DFT results

| compound | case | theory | remark | result |
|---|---|---|---|---|
| AlHF2 adsorbed on Al/Ni-terminated NiAl(110) | - | RPBE//rev-vdW-DF2 | the same calculation in rev-vdW-DF2 missed its lab check | adsorption energy E_ads (negative = bound) -1.32 eV; formation energy w.r.t. Al(s) + HF(g) + H₂(g) -3.40 eV |
| CH₃Cl adsorbate on the Si termination of TiSi(210) (axis convention b < c < a) | - | RPBE//rev-vdW-DF2 | the same calculation in rev-vdW-DF2 missed its lab check | adsorption energy E_ads (negative = bound) -0.16 eV; formation energy w.r.t. CH₄(g) + HCl(g) + H₂(g) 0.78 eV |
| tricarbonyl(1,3-cyclohexadiene)ruthenium adsorbed on amorphous SiO2 with 4.1 F per nm² | coverage 0.69 per nm², intact | RPBE-D3//r2SCAN+rVV10 | not checked against measurements; one small patch, and a learned potential made the glass; the surface is metastable, as it has a lower form | adsorption energy (negative if bound) -0.69 eV |
| HfBr₄ adsorbed on diamond(100)-(2×1) with one H on each dimer atom | coverage 0.99 per nm², intact | RPBE-D3//r2SCAN+rVV10 | not checked against measurements | adsorption energy (negative if bound) -0.45 eV |
| Zr(NMe2)4 adsorbed on bare C54-TiSi2(001) | coverage 0.64 per nm², intact | rev-vdW-DF2 | not checked against measurements; the thin slab distorts; the surface is metastable, as it has a lower form; a bond of the surface opens | adsorption energy (negative if bound) -3.31 eV |
| PF₃ on the (111) surface of rhodium precovered with 4.0 CO species per nm² | 1.01 nm² cell | rev-vdW-DF2 | this method missed its lab check on clean surfaces | adsorption energy E_ads (negative = bound) -1.76 eV; weakening of adsorption relative to the clean surface (positive if weaker) 0.06 eV |
| SiClI₃ adsorbate on Mo₃Si(110), Si-terminated | - | optB88-vdW//rev-vdW-DF2 | the same calculation in rev-vdW-DF2 missed its lab check; some starts fell apart, so it may be short-lived | adsorption energy E_ads (negative = bound) -2.43 eV; formation energy ΔEf with respect to gaseous HCl, SiH₄, HI and H₂ -5.27 eV |
| RuCp2 adsorbed on bare rutile TiO2(110) | coverage 0.87 per nm², intact | RPBE-D3//r2SCAN+rVV10 | not checked against measurements; depends on the slab's thickness | adsorption energy (negative if bound) -0.79 eV |
| Si(CH₃)₃(OC(CH₃)(CHC(CH₃)(O)))/Mo(110) adsorption system | - | optB88-vdW//rev-vdW-DF2 | the same calculation in rev-vdW-DF2 missed its lab check | adsorption energy E_ads (negative = bound) -3.40 eV; formation energy ΔEf with respect to gaseous CH₄, H₂O, SiH₄ and H₂ 2.13 eV |
| Hf(MeCp)2Me(OMe) adsorbed on hydroxylated monoclinic HfO2(-111), with 2.3 terminal OH and 2.3 bridging OH per nm² | coverage 0.76 per nm², intact | ωB97M-V//r2SCAN+rVV10 | not checked against measurements | adsorption energy (negative if bound) -1.71 eV |
| NHNH adsorbate on Ir(211) | - | optB88-vdW//rev-vdW-DF2 | the same calculation in rev-vdW-DF2 missed its lab check | adsorption energy E_ads (negative = bound) -2.96 eV; formation energy (reference species: NH₃(g), H₂(g)) 0.22 eV |
| (benzene)(1,3-cyclohexadiene)ruthenium adsorbed on bare Cu(111) | coverage 1.14 per nm², intact | rev-vdW-DF2 | the same calculation in r2SCAN+rVV10 missed its lab check | adsorption energy (negative if bound) -0.70 eV |